When Cu1 S1 Se2 Tl1 Zr1 in Cmcm is calculated with r2SCAN, the CBM effective mass is 0.63 m0.

When Mn3 Ni1 in Pmmn is calculated with r2SCAN, the first-neighbor distance r(Mn–Ni) is 2.54 Å and the distance between nearest manganese atoms is 2.59 Å.

When Ag3 Li1 O6 Pt2 in C2/m is calculated with r2SCAN shifted to the HSE06 gap, the refractive index at 8° from [001] at a wavelength of 589 nm is 2.81, the index of refraction at 589 nm approximately perpendicular to the bc-plane is 2.88 and the n (E ∥ b, λ = 589 nm) is 2.88.

We ran r2SCAN on Y2CoIrAl4 in Amm2 and found that its interband ε2 at 0.5 eV is 53, its interband ε2 at 0.75 eV is 35, its interband ε2 at 1 eV is 28, its interband ε2 at 1.25 eV is 22, its interband ε2 at 1.5 eV is 20 and its interband ε2 at 2 eV is 17.